FeAl3 (space group P42/mnm) | r2SCAN shifted to the HSE06 gap | refractive index at 589 nm (across c) 4.80 | refractive index at 589 nm (along c) 4.20
C13H12Cl2N2OZn (space group P-1) | r2SCAN+rVV10 shifted to the HSE06 gap | refractive index at 589 nm (at 41° from b) 1.58 | refractive index at 589 nm (at 15° from a) 1.91 | refractive index at 589 nm (at 40° from c) 2.43
triclinic C14H32MgN10O16 (space group P-1) | r2SCAN+rVV10 shifted to the HSE06 gap | refractive index at 589 nm (at 30° from b) 1.49 | refractive index at 589 nm (at 11° from a) 1.72 | refractive index at 589 nm (at 33° from c) 1.94
LaPSe (space group Pnma) | r2SCAN+rVV10 shifted to the HSE06 gap | refractive index at 589 nm (along a) 3.42 | refractive index at 589 nm (along b) 3.67 | refractive index at 589 nm (along c) 3.41
tetragonal Ce1 K1 O4 Ti1 (space group P4/nmm) | r2SCAN+U shifted to the HSE06 gap | refractive index at 589 nm (across c) 2.05 | refractive index at 589 nm (along c) 2.08
I-phase Cu2MoS4 | r2SCAN+rVV10 shifted to the HSE06 gap | refractive index at 589 nm (across c) 3.42 | refractive index at 589 nm (along c) 2.96
tetragonal F5 Fr2 Pd1 (space group P4/mmm) | r2SCAN shifted to the HSE06 gap | refractive index at 589 nm (across c) 1.60 | refractive index at 589 nm (along c) 2.51
rhombohedral B1 O2 Rb1 (space group R-3c) | r2SCAN shifted to the HSE06 gap | refractive index at 589 nm (across c) 1.57 | refractive index at 589 nm (along c) 1.50
tetragonal Cl1 Cs1 Eu1 I2 (space group P4/mbm) | r2SCAN+rVV10 shifted to the HSE06 gap | refractive index at 589 nm (across c) 1.78 | refractive index at 589 nm (along c) 1.74
orthorhombic C4H4IN3 (space group Cmce) | r2SCAN+rVV10 shifted to the HSE06 gap | refractive index at 589 nm (along a) 1.93 | refractive index at 589 nm (along b) 2.02 | refractive index at 589 nm (along c) 1.91
monoclinic ordered Zr0.5Ti0.5O2 (space group P21/c) | r2SCAN shifted to the HSE06 gap | refractive index at 589 nm (at 28° from a) 2.28 | refractive index at 589 nm (along b) 2.29 | refractive index at 589 nm (at 51° from c) 2.43; vs experiment: Zr0.5Ti0.5O2 (Pbcn): refractive index = 2.2 (film, at 500 nm)
tetragonal ordered Mg0.2Hg0.8S (space group I-4m2) | r2SCAN+rVV10 shifted to the HSE06 gap | refractive index at 589 nm (across c) 2.62 | refractive index at 589 nm (along c) 2.74